Task: estimate the DFT-r2SCAN result for Ba2Pt4AgSb3 (P-4m2).
Answer: imaginary part of the interband dielectric function at 3 eV 8.2 and imaginary part of the interband dielectric function at 5 eV 6.3

Task: estimate the DFT-r2SCAN result for orthorhombic Cu3Au2Al (Cmmm, No. 65).
Answer: imaginary part of the interband dielectric function at 3 eV 8.7 and imaginary part of the interband dielectric function at 5 eV 5.4

Q: What does DFT-r2SCAN give for hexagonal Li2PtSi3 (P63/mmc, No. 194)?
A: The imaginary part of the interband dielectric function at 3 eV is 21 and the imaginary part of the interband dielectric function at 5 eV is 9.3.

Q: What does DFT-r2SCAN give for tetragonal CoCuP (P4/nmm, No. 129)?
A: The imaginary part of the interband dielectric function at 3 eV is 9.6 and the imaginary part of the interband dielectric function at 5 eV is 6.5.